| compound | symmetry | case | theory | remark | result | experiment |
|---|---|---|---|---|---|---|
| tetragonal AgAs2MnSr | I-4m2 | - | r2SCAN meta-GGA | - | average DOS within approximately ±0.2 eV of the Fermi level 0.257 states/eV per atom; spin polarisation in the vicinity of the Fermi level 73.73 %; maximum local spin moment 4.064 μ_B | - |
| WMoIrPt | Pmm2 | -2% uniaxial strain along [001] | revPBE | - | average DOS within approximately ±0.2 eV of the Fermi level 0.516 states/eV per atom; mean magnitude of the group velocity on the Fermi surface 5.205 10⁵ m/s | - |
| cubic elemental sodium | Fm-3m | - | PBE+D3(BJ) | - | average DOS within approximately ±0.2 eV of the Fermi level 0.438 states/eV per atom; mean magnitude of the group velocity on the Fermi surface 10.84 10⁵ m/s; direction-averaged ω_p 6.279 eV; ρ × λ (directional average) 13.18 10⁻¹⁶ Ω m²; energy relative to bcc 2.87 meV per atom | Na (bcc, Im-3m): plasma energy 5.71 eV (optical) |
| rhombohedral Co3Pd | R-3m | biaxially strained by -2.25% in the (0001) plane, cell otherwise fixed | GGA-PBEsol | - | average DOS within approximately ±0.2 eV of the Fermi level 1.097 states/eV per atom; mean magnitude of the group velocity on the Fermi surface 3.003 10⁵ m/s; spin polarisation in the vicinity of the Fermi level -69.75 %; maximum local spin moment 1.728 μ_B | - |
| CsCl-type InRh | Pm-3m | - | r2SCAN meta-GGA | - | average DOS within approximately ±0.2 eV of the Fermi level 0.525 states/eV per atom; mean magnitude of the group velocity on the Fermi surface 4.017 10⁵ m/s | - |
| tetragonal CuInSi | I4mm | - | GGA-PBE | - | average DOS within approximately ±0.2 eV of the Fermi level 0.411 states/eV per atom | - |
| tetragonal MoNi3Ru3Ti | P4mm | - | rSCAN | - | average DOS within approximately ±0.2 eV of the Fermi level 0.725 states/eV per atom | - |
| rhombohedral NiRu | R-3m | - | r2SCAN meta-GGA | - | average DOS within approximately ±0.2 eV of the Fermi level 1.225 states/eV per atom; mean magnitude of the group velocity on the Fermi surface 3.951 10⁵ m/s | - |
| MnCo4Ni3 | P-4m2 | +1% uniaxial strain along [001] | GGA-PBE | - | average DOS within approximately ±0.2 eV of the Fermi level 1.040 states/eV per atom; spin polarisation in the vicinity of the Fermi level -53.58 %; maximum local spin moment 3.012 μ_B; total energy per atom referenced to zero strain 0.517 meV per atom; axial stress under uniaxial loading (tensile positive) 1.632 GPa | - |
| monoclinic Fe2Ni5 | C2/m | +1.5% equibiaxial strain in (001) | revPBE | - | average DOS within approximately ±0.2 eV of the Fermi level 1.062 states/eV per atom; spin polarisation in the vicinity of the Fermi level -68.80 %; maximum local spin moment 2.712 μ_B | - |
| orthorhombic GeSiTaZr | Pmm2 | - | GGA-PBEsol | - | average DOS within approximately ±0.2 eV of the Fermi level 0.452 states/eV per atom | - |
| Hf9Zr | P-6m2 | - | PW91 | - | average DOS within approximately ±0.2 eV of the Fermi level 0.744 states/eV per atom | - |
| orthorhombic ordered Hf0.5Ti1.5CN | Pmm2 | +3% [010] uniaxial strain, lateral dimensions fixed | r2SCAN meta-GGA | - | average DOS within approximately ±0.2 eV of the Fermi level 0.280 states/eV per atom | - |
| trigonal AlCu3 | P-3m1 | under 2 GPa | WC | - | average DOS within approximately ±0.2 eV of the Fermi level 0.267 states/eV per atom; mean magnitude of the group velocity on the Fermi surface 8.103 10⁵ m/s | - |
| rhombohedral Sb7Sn | R3m | +0.5% strain applied along the [11-20] axis | GGA-PBE | - | average DOS within approximately ±0.2 eV of the Fermi level 0.337 states/eV per atom; total energy per atom referenced to zero strain 0.184 meV per atom; axial stress under uniaxial loading (tensile positive) 0.259 GPa | - |
| rhombohedral CoCu | R-3m | +0.75% strain applied along the [11-20] axis | DFT-LDA | - | average DOS within approximately ±0.2 eV of the Fermi level 1.068 states/eV per atom; mean magnitude of the group velocity on the Fermi surface 3.240 10⁵ m/s; spin polarisation in the vicinity of the Fermi level -65.74 %; maximum local spin moment 1.551 μ_B | - |
| fcc elemental magnesium | - | - | GGA-PBEsol | - | average DOS within approximately ±0.2 eV of the Fermi level 0.470 states/eV per atom; mean magnitude of the group velocity on the Fermi surface 11.37 10⁵ m/s; G_H 15.42 GPa; Young's modulus E in the Hill approximation 40.61 GPa; elastic stiffness constant C11 46.74 GPa; elastic stiffness constant C12 31.91 GPa | Mg (hcp, P63/mmc): shear modulus 17 GPa, Young's modulus 45 GPa (298 K) |
| monoclinic ordered Sn0.125Ge0.75Si0.125 | Cm | biaxially strained by +3% in the (001) plane, cell otherwise fixed | GFN1-xTB (tight binding) | - | average DOS within approximately ±0.2 eV of the Fermi level 0.062 states/eV per atom; total energy per atom referenced to zero strain 19.98 meV per atom; ⟨σ_∥⟩ (tension positive) 3.937 GPa | - |
| orthorhombic BaGe2Si2Zr | Imm2 | - | GGA-PBE | doubtful | average DOS within approximately ±0.2 eV of the Fermi level 0.241 states/eV per atom | - |
| DyPtBi | F-43m | +1% biaxial strain in the (001) plane | LDA (VWN) | doubtful: the cells may be in different spin or electronic states, so their differences needn't come from the stated change | average DOS within approximately ±0.2 eV of the Fermi level 5.356 states/eV per atom; mean magnitude of the group velocity on the Fermi surface 0.311 10⁵ m/s; spin polarisation in the vicinity of the Fermi level -96.14 %; maximum local spin moment 4.752 μ_B | - |
| Nb2CN | P-3m1 | - | GGA-PBE | - | average DOS within approximately ±0.2 eV of the Fermi level 0.433 states/eV per atom | - |
| tetragonal As3Hg4Na | P4/mmm | - | GGA-PBEsol | doubtful: it relaxed to a cell whose proportions differ from the given one's by over 8% | average DOS within approximately ±0.2 eV of the Fermi level 0.247 states/eV per atom | - |
| SnSi3C2Ge2 | Cm | +2% uniaxial strain along [100] | DFT-LDA | - | average DOS within approximately ±0.2 eV of the Fermi level 0.090 states/eV per atom | - |
| orthorhombic CuNi | Cmmm | - | GGA-PBEsol | doubtful | average DOS within approximately ±0.2 eV of the Fermi level 0.855 states/eV per atom | - |
| orthorhombic Ni3Pd | Cmmm | -3.6% equibiaxial strain in (100) | r2SCAN meta-GGA | - | average DOS within approximately ±0.2 eV of the Fermi level 0.971 states/eV per atom; spin polarisation in the vicinity of the Fermi level -71.53 %; maximum local spin moment 0.884 μ_B | - |
| hexagonal PtSiV | P-62m | - | PW91 | not the ground state | average DOS within approximately ±0.2 eV of the Fermi level 0.573 states/eV per atom; spin polarisation in the vicinity of the Fermi level 9.61 %; maximum local spin moment 0.999 μ_B | - |
| Li3Cd | Fm-3m | - | GGA-PBEsol | - | average DOS within approximately ±0.2 eV of the Fermi level 0.454 states/eV per atom; mean magnitude of the group velocity on the Fermi surface 7.710 10⁵ m/s; G_H 9.34 GPa; Young's modulus E in the Hill approximation 24.87 GPa; elastic stiffness constant C11 27.70 GPa; elastic stiffness constant C12 22.92 GPa | - |
| tetragonal HfN2V | P4/mmm | - | WC | - | average DOS within approximately ±0.2 eV of the Fermi level 0.706 states/eV per atom; mean magnitude of the group velocity on the Fermi surface 4.106 10⁵ m/s | - |
| trigonal Al2CNZr4 | P-3m1 | at the lattice parameters of Ti4Al2CN | rev-vdW-DF2 | - | average DOS within approximately ±0.2 eV of the Fermi level 0.434 states/eV per atom | - |
| cubic In2Pt | Fm-3m | - | GGA-PBEsol | - | average DOS within approximately ±0.2 eV of the Fermi level 0.385 states/eV per atom; mean magnitude of the group velocity on the Fermi surface 11.24 10⁵ m/s | - |
| tetragonal NbO6Sr2Zr | P4/mmm | - | LAK | - | average DOS within approximately ±0.2 eV of the Fermi level 0.244 states/eV per atom | - |
| tetragonal N5Nb4 | I4/m | - | DFT-LDA | - | average DOS within approximately ±0.2 eV of the Fermi level 0.217 states/eV per atom | - |